Crystal, Symmetry, Case, Theory, N(E) within ~0.2 eV of E_F [states/eV per atom], Fermi-surface average of v_F [10⁵ m/s]
NiAs-type NbS, P63/mmc, -3% uniaxial strain along [1-100], HLE17, 0.741, 4.858